Simulation summary

## NbWMo in C2/m
DFT (r2SCAN) results
reflectance at 450 nm: 60 %
reflectance at 550 nm: 57 %
reflectance at 633 nm: 59 %
reflectance at 650 nm: 60 %

## CoPtZnAl in F-43m
DFT (r2SCAN) results
reflectance at 450 nm: 53 %
reflectance at 550 nm: 66 %
reflectance at 633 nm: 68 %
reflectance at 650 nm: 68 %

## Nb$_{5}$Si$_{4}$ in P6$_{3}$/mcm
DFT (r2SCAN) results
reflectance at 450 nm: 47 %
reflectance at 550 nm: 53 %
reflectance at 633 nm: 55 %
reflectance at 650 nm: 57 %

## Zr$_{2}$NiSi$_{3}$ in Fmmm
DFT (r2SCAN) results
reflectance at 450 nm: 50 %
reflectance at 550 nm: 50 %
reflectance at 633 nm: 51 %
reflectance at 650 nm: 51 %

## Pr$_{3}$NiGa$_{10}$ in Pmmm
DFT (r2SCAN) results
reflectance at 450 nm: 52 %
reflectance at 550 nm: 55 %
reflectance at 633 nm: 57 %
reflectance at 650 nm: 56 %

## Ta2Pd4Pt in C2/m
DFT (r2SCAN) results
reflectance at 450 nm: 54 %
reflectance at 550 nm: 50 %
reflectance at 633 nm: 51 %
reflectance at 650 nm: 51 %

## BaCaSi in P-62m
DFT (r2SCAN) results
reflectance at 450 nm: 41 %
reflectance at 550 nm: 48 %
reflectance at 633 nm: 47 %
reflectance at 650 nm: 47 %

## AgMgSn$_{2}$Te$_{4}$ in P2/m
r2SCAN+rVV10 results
reflectance at 450 nm: 53 %
reflectance at 550 nm: 44 %
reflectance at 633 nm: 48 %
reflectance at 650 nm: 48 %

## ZrRh$_{4}$Zn$_{3}$ in R-3m
DFT (r2SCAN) results
reflectance at 450 nm: 51 %
reflectance at 550 nm: 50 %
reflectance at 633 nm: 53 %
reflectance at 650 nm: 53 %

## YGaGe in P3m1
DFT (r2SCAN) results
reflectance at 450 nm: 49 %
reflectance at 550 nm: 47 %
reflectance at 633 nm: 49 %
reflectance at 650 nm: 49 %

## SnTe$_{2}$ in P-3m1
r2SCAN+rVV10 results
reflectance at 450 nm: 32 %
reflectance at 550 nm: 41 %
reflectance at 633 nm: 43 %
reflectance at 650 nm: 45 %

## Sc$_{3}$SnN in Cmmm
DFT (r2SCAN) results
reflectance at 450 nm: 38 %
reflectance at 550 nm: 45 %
reflectance at 633 nm: 44 %
reflectance at 650 nm: 43 %

## CaRu$_{4}$Ge$_{6}$ in I-42m
DFT (r2SCAN) results
reflectance at 450 nm: 46 %
reflectance at 550 nm: 43 %
reflectance at 633 nm: 42 %
reflectance at 650 nm: 42 %

## hexagonal ZrO in P-62m
DFT (r2SCAN) results
reflectance at 450 nm: 50 %
reflectance at 550 nm: 61 %
reflectance at 633 nm: 52 %
reflectance at 650 nm: 51 %

## Zr4Ga3Ge in Pmm2
DFT (r2SCAN) results
reflectance at 450 nm: 43 %
reflectance at 550 nm: 46 %
reflectance at 633 nm: 47 %
reflectance at 650 nm: 48 %

## ScFeB$_{4}$ in Pbam
DFT (r2SCAN) results
reflectance at 450 nm: 44 %
reflectance at 550 nm: 43 %
reflectance at 633 nm: 48 %
reflectance at 650 nm: 48 %

## TiPd2Al3 in P4/mmm
DFT (r2SCAN) results
reflectance at 450 nm: 42 %
reflectance at 550 nm: 54 %
reflectance at 633 nm: 57 %
reflectance at 650 nm: 59 %

## Sr$_{2}$MgPt$_{3}$As$_{4}$ in P-4m2
DFT (r2SCAN) results
reflectance at 450 nm: 32 %
reflectance at 550 nm: 35 %
reflectance at 633 nm: 43 %
reflectance at 650 nm: 47 %

## Fe$_{3}$Rh$_{4}$In in P4/mmm
DFT (r2SCAN) results
reflectance at 450 nm: 59 %
reflectance at 550 nm: 56 %
reflectance at 633 nm: 56 %
reflectance at 650 nm: 55 %

## Hf$_{2}$CrIn in P4/mmm
DFT (r2SCAN) results
reflectance at 450 nm: 58 %
reflectance at 550 nm: 50 %
reflectance at 633 nm: 52 %
reflectance at 650 nm: 52 %

## BaSrIrCu in R3m
r2SCAN+rVV10 results
reflectance at 450 nm: 45 %
reflectance at 550 nm: 39 %
reflectance at 633 nm: 40 %
reflectance at 650 nm: 41 %

## MgCu4Zn in F-43m
DFT (r2SCAN) results
reflectance at 450 nm: 64 %
reflectance at 550 nm: 68 %
reflectance at 633 nm: 82 %
reflectance at 650 nm: 83 %

## Hf3ZrN2 in P-3m1
DFT (r2SCAN) results
reflectance at 450 nm: 42 %
reflectance at 550 nm: 46 %
reflectance at 633 nm: 44 %
reflectance at 650 nm: 44 %

## Sr$_{2}$InGaN in P2$_{1}$/m
r2SCAN+rVV10 results
reflectance at 450 nm: 43 %
reflectance at 550 nm: 39 %
reflectance at 633 nm: 42 %
reflectance at 650 nm: 43 %

## ordered Mg$_{0.5}$Zn$_{1.5}$IrGe in P3m1
DFT (r2SCAN) results
reflectance at 450 nm: 51 %
reflectance at 550 nm: 47 %
reflectance at 633 nm: 45 %
reflectance at 650 nm: 46 %

## SrRhP in P2$_{1}$3
DFT (r2SCAN) results
reflectance at 450 nm: 46 %
reflectance at 550 nm: 50 %
reflectance at 633 nm: 48 %
reflectance at 650 nm: 47 %

## MnCoAl2 in P4/mmm
DFT (r2SCAN) results
reflectance at 450 nm: 44 %
reflectance at 550 nm: 45 %
reflectance at 633 nm: 46 %
reflectance at 650 nm: 47 %

## Pd$_{5}$CuAl$_{4}$ in P4/mmm
DFT (r2SCAN) results
reflectance at 450 nm: 35 %
reflectance at 550 nm: 62 %
reflectance at 633 nm: 73 %
reflectance at 650 nm: 75 %

## Y$_{2}$Cu$_{2}$P$_{3}$ in C2/m
DFT (r2SCAN) results
reflectance at 450 nm: 42 %
reflectance at 550 nm: 46 %
reflectance at 633 nm: 45 %
reflectance at 650 nm: 45 %

## Nb$_{4}$Sn$_{2}$CN in P-3m1
DFT (r2SCAN) results
reflectance at 450 nm: 47 %
reflectance at 550 nm: 50 %
reflectance at 633 nm: 58 %
reflectance at 650 nm: 60 %

## GaZr5S8 in C2/m
DFT (r2SCAN) results
reflectance at 450 nm: 26 %
reflectance at 550 nm: 20 %
reflectance at 633 nm: 22 %
reflectance at 650 nm: 23 %

## Nd$_{3}$Zn$_{11}$ in Immm
DFT (r2SCAN) results
reflectance at 450 nm: 59 %
reflectance at 550 nm: 57 %
reflectance at 633 nm: 61 %
reflectance at 650 nm: 61 %